Calculations on Mg5La2Y (space group I4/mmm) with MS-PBEl (remark: doubtful: it includes the strain energy of another functional's geometry) yield a formation energy of -0.08 eV per atom.
With SOGGA11, we obtain for a neutral S vacancy in BaFeS2O8 (space group P-3) (36-atom cell) a net spin moment of the cell of 12 μB and a largest spin moment on one atom of 3.067 μB.
With PET-MAD-S 1.6 (machine-learned potential), we obtain for a two-dimensional structure of Ti3Te2 (space group I4/mmm) (layer count 1) (remark: doubtful: it includes the strain energy of another functional's geometry) a formation energy of -0.63 eV per atom.
Calculations on WMo2ReSe8 (space group Pm) with HSE06+D3(BJ) (remark: doubtful: it includes the strain energy of another functional's geometry) yield a formation energy of -0.54 eV per atom.
Calculations on Ni3AgCu4 (space group Pmm2) with HSE06 yield a net magnetic moment of 0.36 μB per atom.
With PBEsol, we obtain for Rh_Ir in VMnIr2 (space group P4/mmm) (1 of 16 replaced) (remark: doubtful) a substitution energy of 0.20 eV.
With PBEsol, we obtain for a film with its surfaces parallel to the (100) planes of Ca2CuFeO3S (approximately 8 Å thick) a net magnetic moment of 0.54 μB per atom.
With r²SCAN, we obtain for Cl_Te in ordered HgSe0.5Te0.5 (space group P-4m2) (doped with 25% chlorine) a lattice constant a of 4.534 Å, a lattice constant c of 12.74 Å, a mean distance from the doped site to its 4 nearest neighbours of 2.952 Å and a change in volume per atom of 0.854 %.
With PBEsol, we obtain for Y4Ru3Ni (space group I4/mmm) a bulk modulus of 117 GPa.
Calculations on MgZrIrIn (space group F-43m) with LDA yield a hole mass (harmonic mean over directions) of 0.565 m_e.
Calculations on a film with its surfaces parallel to the (110) planes of Sc2PtPd (approx. thickness 9 Å, Li instead of the outermost Pd) with HISS+SOC yield a work function of 3.68 eV.
Calculations on a SrCuBi(11-20) slab (space group P63/mmc) (film 9.2 angstroms in thickness) with LDA yield an electron affinity of 3.50 eV.
With TM, we obtain for a Sc3In2Te6(110) slab (space group C2/m) (film 11.9 angstroms in thickness) an ionization potential of 4.67 eV.
With TM, we obtain for an In2Al2BAs5(11-20) slab (space group R3m) (film 4.0 angstroms in thickness) an ionization potential of 5.27 eV.
Calculations on the (100) surface of YRh2GaSi (space group P4/nmm) (8.1 Å film) with HISS (remark: doubtful: it includes the strain energy of another functional's geometry) yield a surface energy of 1.68 J/m².
With HSE12, we obtain for a Fe3Ga2(11-20) slab (space group R-3m) (film 6.1 angstroms in thickness) (remark: doubtful: the cells may be in different spin or electronic states, so their differences needn't come from the stated change) a density of states within about 0.2 eV of the Fermi level of 0.249 states/eV per atom, a spin polarisation near the Fermi level of -7.71 % and a largest spin moment on one atom of 3.173 μB.